Calculated properties

PBEsol+DMFT run on intermetallic TaNb2Pt3 (P4/mmm) finished: theoretical band gap = 0.00 eV
DD-r2SCANH run on potassium thallium indium chloride (K2TlInCl8) (I-4), at 1 gigapascals finished: theoretical band gap = 5.78 eV